Simulation summary

Hf$_{2}$TeSeH$_{2}$I$_{2}$ (Pm) by r2SCAN+D3(BJ) => alloy formation enthalpy from the R3m parent compounds HfTeHI and HfSeHI 2.878 meV per atom